## α-cristobalite SiO2(101) with a single-silanol density of 4.9 nm⁻², band of the Si-O stretch of OH bonded to Si (mixed with the motion of the slab's own bonds; the lower in wavenumber of 2 such; 2 modes per cell) at the reacting site after the step O-H* + Si(nPr)(OMe)3 → O-Si(nPr)(OMe)2* + MeOH, in-plane cell area of 1.6 nm²
r2SCAN+rVV10 results
remark: not checked against measurements; the product may have lower forms
out-of-plane IR intensity per cell: 74 km/mol